Simulation summary

| Crystal | Space group | Method | Result |
|---|---|---|---|
| Ni4Pt15Cu | P4/mmm | r²SCAN | magnitude of the spin contribution to the nickel magnetic moment in the presence of SOC 1.03 μB |
| La$_5$N$_4$F | Immm | r²SCAN | stiffness coefficient c$_{11}$ 205 GPa; stiffness coefficient c$_{12}$ 68.9 GPa; stiffness coefficient c$_{13}$ 83.6 GPa; stiffness coefficient c$_{22}$ 213 GPa; stiffness coefficient c$_{23}$ 66.8 GPa; stiffness coefficient c$_{33}$ 187 GPa |